Computed values

Formula & Symmetry & Case & Theory & Remark & Specific surface energy [J/m²] \\
\hline
Ba3Sr & C2/m & (100) surface, 12.2 Å film & hybrid DFT (HSE06) & doubtful: it includes the strain energy of another functional's geometry & 0.29 \\
Fe$_6$SiGe$_2$ & No. 189 & (10$\bar{1}$0) surface, slab thickness = 22.3 Å & SevenNet-0 (machine-learned potential) & - & 1.46 \\
TiTaWAl & No. 99 & (110) surface, slab thickness = 11.5 Å & DFT (r2SCAN) & - & 2.46 \\
La$_5$RuTe$_4$ & No. 87 & (001) surface, slab thickness = 12.8 Å & vdW-DF3-opt2 & doubtful: it includes the strain energy of another functional's geometry & 0.57 \\
MgY$_2$F$_8$ & No. 12 & (001) surface, slab thickness = 4.3 Å & hybrid DFT (HSE06) & - & 0.34 \\
La2InGa & Fm-3m & (110) surface, 16.2 Å film & PET-OMat-S (machine-learned potential) & - & 0.70 \\
SrPtZn & P-6m2 & (11-20) surface, 10.8 Å film & optB88-vdW & doubtful: it includes the strain energy of another functional's geometry & 1.00 \\
In4GaTe3Se2 & R-3m & (11-20) surface, 4.2 Å film & PET-OMat-S (machine-learned potential) & - & 0.09 \\